Simulation summary

MgZrSb2 (No. 44) / r2SCAN+rVV10 / size of the Zr NMR quadrupolar coupling C_Q 21.8 MHz / highest Zr NQR frequency 6.32 MHz
TbNi10Si2 (No. 129) / r2SCAN meta-GGA / real part of the relative permittivity at 633 nm -5.0 / imaginary part of the relative permittivity at 633 nm 24
BaSrAg (I4mm) / r2SCAN meta-GGA / unscreened plasma frequency 3.35 eV / √⟨v_F²⟩ 4.70 ×10⁵ m/s / λ × ρ_0 21.6 ×10⁻¹⁶ Ω m² / ħω_p,min 3.01 eV / Drude plasma energy (maximum over directions) 3.50 eV / resistivity–mean free path product along the best axis 19.0 ×10⁻¹⁶ Ω m²
Cs2CdI2Cl2 (No. 139) / r2SCAN+rVV10 / ΔH_f -1.70 eV atom⁻¹